{"compound": "Ca2Cu4Sn3Ge", "space_group": "P-4m2", "method": "r²SCAN", "interband part of Im ε(ω) at a photon energy of 0.5 eV": 51, "interband part of Im ε(ω) at a photon energy of 0.75 eV": 35, "interband part of Im ε(ω) at a photon energy of 1 eV": 22, "interband part of Im ε(ω) at a photon energy of 1.25 eV": 26, "interband part of Im ε(ω) at a photon energy of 1.5 eV": 14, "interband part of Im ε(ω) at a photon energy of 2 eV": 7.2}